First-principles data

With HSE06 ΔSCF on r2SCAN+rVV10 geometries, we obtain for a surface O atom (bonded to H and Si, and to Ta of the adsorbate; donating an H bond to O; 0.1 Å below the adsorbate-free surface's top heavy atom) beside the adsorbed product of the step O-H* + TaCl5 → O-TaCl4* + HCl on α-cristobalite SiO2(101) with 4.9 single silanols per nm² (coverage 0.61 per nm²) (remark: its lab check passed, but had no case like this; the product may have lower forms) an O 1s BE (vs. E_vac of the adsorbate-free surface, one-point calibration to experiment) of 539.35 eV and an O 1s chemical shift referenced to the substrate's own O 1s line of 1.39 eV.
With HSE06 ΔSCF on r2SCAN+rVV10 geometries, we obtain for a surface O atom (bonded to H and 2 Al, and to Hf of the adsorbate; donating 2 H bonds to O; level with the adsorbate-free surface's top heavy atom; one of 2 alike) beside the adsorbed product of the step O-H* + HfCl4 → O-HfCl3* + HCl on hydroxylated α-Al2O3 (0001) facet with bridge-bonded OH at a surface concentration of 15.3/nm² (coverage 0.73 per nm²) (remark: its lab check passed, but had no case like this; the product may have lower forms) an O 1s BE (vs. E_vac of the adsorbate-free surface, one-point calibration to experiment) of 535.95 eV and an O 1s chemical shift referenced to the substrate's own O 1s line of 1.80 eV.
Calculations on a surface O atom (bonded to 3 Hf, and to Si of the adsorbate; 1.1 Å below the adsorbate-free surface's top heavy atom) beside the adsorbed product of the step O-H* + SiCl4 → O-SiCl3* + HCl on OH-terminated m-HfO2(-111) (terminal OH: 2.3 nm⁻², bridging OH: 2.3 nm⁻²) (coverage 0.76 per nm²) with PBEsol ΔSCF on r2SCAN+rVV10 geometries (remark: its lab check passed, but had no case like this; the product may have lower forms) yield an O 1s BE (vs. E_vac of the adsorbate-free surface, one-point calibration to experiment) of 535.78 eV and an O 1s chemical shift referenced to the substrate's own O 1s line of 0.43 eV.
With PBEsol ΔSCF on r2SCAN+rVV10 geometries, we obtain for an O atom (in C5MoO5; bonded to C, and to W of the surface; one of 2 alike) of reacted Mo(CO)6 (split into C5MoO5 (on W) and CO (on W)) on pristine tungsten (110) substrate (coverage 0.88 per nm²) (remark: its lab check passed, but had no case like this; other products may be lower) an O 1s core-level binding energy relative to E_F (calibrated against one experimental peak) of 530.81 eV.
With r2SCAN ΔSCF on r2SCAN+rVV10 geometries, we obtain for bare anatase TiO2(001) (remark: the real surface's full reconstruction is left out) a bulk-like O 1s binding energy at about 4 Å depth (vacuum-level reference, calibrated using one measured line) of 535.11 eV.
Calculations on an O atom (in C4O4W; bonded to C, and to Ru of the surface; O-C 1.22 Å, O-surface Ru 2.27 Å) of reacted W(CO)6 (split into C4O4W (on Al and Ru) and 2 × CO (on Ru)) on bare, unpassivated (110) RuAl (coverage 1.00 per nm²) with r2SCAN ΔSCF on r2SCAN+rVV10 geometries (remark: its lab check passed, but had no case like this; other products may be lower) yield an O 1s core-level binding energy relative to E_F (calibrated against one experimental peak) of 530.99 eV.
Calculations on an O atom (bonded to H and C, and to Si of the surface) of intact adsorbed EtOH on clean NiSi(010) (Pnma setting, b the shortest axis) (coverage 0.89 per nm²) with PBEsol ΔSCF on r2SCAN+rVV10 geometries (remark: its lab check passed, but had no case like this; the thin slab distorts; the surface is metastable, as it has a lower form) yield an O 1s core-level binding energy relative to E_F (calibrated against one experimental peak) of 533.89 eV.
Calculations on an O atom (in C3H6O2; bonded to C, and to Si of the surface) of reacted EtCOOH (inserted into a surface Si-Si bond) on Cl-covered Si(100)-p(2×1) with all dimers doubly occupied (one Cl per dimer Si) (coverage 0.85 per nm²) with r2SCAN ΔSCF on r2SCAN+rVV10 geometries (remark: other products may be lower) yield an O 1s BE (vs. E_vac of the adsorbate-free surface, one-point calibration to experiment) of 537.20 eV.
With PBEsol ΔSCF on r2SCAN+rVV10 geometries, we obtain for an O atom (bonded to C, and to Ir of the surface) of intact adsorbed hexafluoroacetylacetone (enol) on Ir(111) with a quarter monolayer of O adsorbed at fcc hollows in a (2×2) pattern (coverage 0.98 per nm²) (remark: its lab check passed, but had no case like this; a bond of the surface opens) an O 1s core-level binding energy relative to E_F (calibrated against one experimental peak) of 531.41 eV.
Calculations on an O atom (bonded to C and Hf; one of 2 alike) of intact adsorbed Hf(OMe)4 on bare Cu(111) (coverage 1.14 per nm²) with r2SCAN ΔSCF on r2SCAN+rVV10 geometries (remark: its lab check passed, but had no case like this; the hole is probably overscreened in this small cell; a charge-transfer final state, so the main line may lie higher) yield an O 1s core-level binding energy relative to E_F (calibrated against one experimental peak) of 531.25 eV.
With PBEsol ΔSCF on r2SCAN+rVV10 geometries, we obtain for a surface O atom (bonded to 2 Zr, and to Si of the adsorbate; 0.1 Å above the adsorbate-free surface's top heavy atom) beside reacted SiHMe3 (split into C3H9Si (on O) and H (on Zr)) on clean (-111) face of ZrO2 in the monoclinic phase (coverage 0.75 per nm²) (remark: its lab check passed, but had no case like this; other products may be lower) an O 1s BE (vs. E_vac of the adsorbate-free surface, one-point calibration to experiment) of 536.15 eV and an O 1s chemical shift referenced to the substrate's own O 1s line of 0.81 eV.
With RPBE ΔSCF on r2SCAN+rVV10 geometries, we obtain for an O atom (in C10H14CuO4; bonded to C, and to 2 Mo of the surface; O-C 1.32 Å, O-surface Mo 2.17 to 2.22 Å) of the adsorbed product of the step Cu(acac)2 → Cu(acac)* + acac* on pristine molybdenum (110) substrate (coverage 0.89 per nm²) (remark: its lab check passed, but had no case like this; the product may have lower forms) an O 1s core-level binding energy relative to E_F (calibrated against one experimental peak) of 532.14 eV.